Computed values

r²SCAN predicts that orthorhombic MgScCrS$_{4}$ (space group #74) has a maximum on-site magnetic moment of 2.79 μB, a spontaneous magnetization of 0.00 T and an energetic preference for ferromagnetism over the lowest-lying alternative ordering of -5 meV per magnetic atom. r²SCAN predicts that trigonal V$_{2}$Mn$_{3}$Ga (space group #164) has a formation enthalpy of -0.30 eV/atom. Boltzmann equation in r²SCAN gives cubic La$_{3}$Al$_{5}$O$_{12}$ (space group #230) a proportion of κ$_{L}$ due to wave-like phonon tunnelling at room temperature (Boltzmann equation, r2SCAN) of 12.40 %, an anisotropy factor κ$_{lat}$(max)/κ$_{lat}$(min) at room temperature from the BTE with the r2SCAN meta-GGA of 1.00, a lattice thermal conductivity along the least conductive direction at room temperature (r2SCAN) of 7.80 W/m·K, an average frequency-normalised phonon linewidth at room temperature (Boltzmann transport, r2SCAN) of 1.40 % and an isotropic average of the lattice thermal conductivity tensor at room temperature (Boltzmann transport, r2SCAN meta-GGA) of 7.77 W/m·K. r²SCAN gives the (102) surface plane of tetragonal MgIn$_{2}$SnN$_{4}$ (space group #121) a surface energy per unit area of 1.70 J/m². r²SCAN+rVV10 predicts that monoclinic SrWN$_{3}$ (space group #14) has a modulus of rigidity of 30 GPa and an E of 76 GPa. r²SCAN+rVV10 predicts that orthorhombic LaBiTe (space group #62) has a density ρ of 8.01 g/cm³ and an atomization energy per atom of 4.46 eV/atom. HSE06 gives hexagonal YAlCO (space group #186) a formation enthalpy of -1.75 eV/atom. r²SCAN+rVV10 predicts that monoclinic NdBr$_{2}$Cl (space group #6) has a modulus of rigidity of 19 GPa and an E of 50 GPa.